DFT results

When ZnS (P63mc) is measured, a = 3.82, c = 24.96 Å (8H). When ZnS (phase not stated) is measured, the density is 4.04 g/cm³. With r2SCAN, we obtain for 8H-ZnS in P63mc a cell length a of 3.809 angstrom, a cell length c of 24.89 angstrom, a theoretical density of 4.139 g/cc, a ⟨dNN⟩ of 2.332 angstrom, a minimum first-shell coordination distance d_min of Zn of 2.332 angstrom and a maximum first-shell bond length around zinc of 2.337 angstrom.
Calculations on Mg4MnO5 (magnesium manganese oxide) in R-3m ([0001] axis strained uniaxially by +1.6%) with PBE yield a V/N of 10.0 Å3/atom.
Calculations on Th2N2Se in I4/mmm with mBJ yield an electron effective mass m* of 1.01 m_0.
Calculations on La2FeNiO6 (lanthanum iron nickel oxide) in P2_1/c with r2SCAN yield a max. atomic spin moment ms of 3.770 μB.
Calculations on Cu2BiSbO4 in P21/m with PBE+D3(BJ) yield an average distance from the O site to the atoms in its nearest-neighbour shell of 2.082 angstrom.
Calculations on ordered W0.5Mo0.5S2 in P-6m2 ([0001] axis strained uniaxially by +3.6%) with PBE+D3(BJ) (remark: without LO-TO splitting) yield a top zone-centre optical mode of 465 1/cm.
Calculations on Ge5Sn7 in P3m1 with GFN1-xTB (tight binding) yield a V/N of 29.6 Å3/atom.
Calculations on Al4PAs2Sb in P3m1 (at the lattice parameters of Ga4PAs2Sb) with PBEsol yield a ⟨dNN⟩ of 2.446 angstrom and a mean distance d_avg of the 4 nearest atoms from the Al site of 2.481 angstrom.